DFT results

crystal & space group & case & functional & remark & enthalpy of formation [eV per atom] & experiment \\
\hline
Mg4AsI5 & P-62m & - & SevenNet-l3i5 (machine-learned potential) & - & -0.9 & - \\
ordered GeSe$_{0.75}$Te$_{0.25}$ & Pm & - & LDA & doubtful: it includes the strain energy of another functional's geometry & -0.1 & - \\
WVS2Se2 & P-6m2, No. 187 & - & r2SCAN & doubtful: it includes the strain energy of another functional's geometry & -0.9 & - \\
Cu$_2$SnMoTe$_6$ & R3 & - & r2SCAN & doubtful: it includes the strain energy of another functional's geometry & 0.0 & - \\
Sc$_2$ZrGeO$_7$ & Cmc2$_1$ & - & PBE & - & -2.8 & - \\
Ga3Al4P7 & R3m & R3m order with 43% unlike pairs & MACE-MPA-0 (machine-learned potential) & - & -0.5 & - \\
HfS$_2$O$_6$ & Pa$\bar{3}$ & - & PBE & - & -1.9 & - \\
Nd$_3$CoGe$_2$ & Pnma & - & PBE & - & -0.7 & - \\
Ir2NiRuAl4 & Cmmm & - & SevenNet-0 (machine-learned potential) & - & -0.9 & - \\
BaSrZr$_2$O$_6$ & Pmm2 & - & PBE & doubtful: it includes the strain energy of another functional's geometry & -3.3 & - \\
Y$_2$Mn$_5$Fe$_6$Co$_6$ & R$\bar{3}$m & - & PBE & - & 0.0 & - \\
Hf$_5$NbN$_6$ & C2/m & - & LDA & doubtful: it includes the strain energy of another functional's geometry & -2.3 & - \\
ZnSnO2 & P4mm & - & PBE+D3(BJ) & - & -1.1 & - \\
Ta2PSbS2 & Cm & - & PET-OMAD-S (machine-learned potential) & - & -0.7 & - \\
BAlAsSb & Pm & - & LAK & doubtful: it includes the strain energy of another functional's geometry & 0.1 & - \\
Nb2WRuO8 & Pmmm & - & PBE & doubtful: it includes the strain energy of another functional's geometry & -2.0 & - \\
B2 NiTi & Pm$\bar{3}$m & - & MACE-MPA-0 (machine-learned potential) & - & -0.4 & formation enthalpy = -15.9 kcal/mol (CsCl type, 298 K) \\
Nb2Te3Se & - & sheet & PET-OMAD-S (machine-learned potential) & - & -0.5 & - \\
ordered In$_{0.5}$Ga$_{0.5}$Te & R$\bar{3}$m & - & PBE & - & -0.3 & - \\
InBiO2 & P63/mmc & - & PBE & - & -0.9 & - \\
WSiC$_2$ & Cm & - & PBE & doubtful: it includes the strain energy of another functional's geometry & 0.3 & - \\
MoReS$_4$ & P$\bar{6}$m2 & - & MACE-MPA-0 (machine-learned potential) & doubtful: it includes the strain energy of another functional's geometry & -0.6 & - \\
B$_4$N$_3$P & P3m1 & - & PBE & doubtful: it includes the strain energy of another functional's geometry & -0.6 & - \\
ordered Ba$_{0.5}$Sr$_{0.5}$O & R$\bar{3}$m & - & MACE-MPA-0 (machine-learned potential) & - & -2.0 & - \\
Ge$_2$V$_2$Te$_5$ & P$\bar{3}$m1 & 43% unlike-species pairs, P$\bar{3}$m1 ordering & vdW-DF-C09 & doubtful: it includes the strain energy of another functional's geometry & -0.1 & - \\
ordered Ga$_{0.5}$In$_{0.5}$N & Cm & - & r2SCAN & doubtful: it includes the strain energy of another functional's geometry & -0.3 & - \\
ordered Ga$_{0.5}$Al$_{0.5}$N & Pna2$_1$ & - & MACE-MPA-0 (machine-learned potential) & - & -1.0 & - \\
NaLiNb2O6 & R3 & - & PBE & - & -2.6 & - \\
copper indium diselenide & P$\bar{4}$m2 & - & PET-OMAD-S (machine-learned potential) & - & -0.4 & CuInSe2 (I-42d): formation enthalpy = -200 kJ/mol \\
hafnium disulfide & Fm$\bar{3}$m & - & r2SCAN & - & -1.4 & - \\
PdNiGe$_2$ & Pmn2$_1$ & - & PBE & doubtful: it includes the strain energy of another functional's geometry & -0.3 & - \\
Pt$_6$GeSb & I4mm & - & PBE & - & -0.2 & - \\